## F₆RhTl₂ (space group Fm3̄m), -3% uniaxial deformation along [110], cell otherwise fixed
PET-OMat-S (machine-learned potential) results
energy relative to the unstrained structure: 1.271 meV/atom
axial stress under uniaxial loading (tensile positive): -0.776 GPa

## Zr2PdCu (space group P4/mmm), +2% uniaxial strain along [110]
PET-OMAD-S (machine-learned potential) results
remark: doubtful: it relaxed to a cell whose proportions differ from the given one's by over 8%
energy relative to the unstrained structure: 1.610 meV/atom
axial stress under uniaxial loading (tensile positive): 1.652 GPa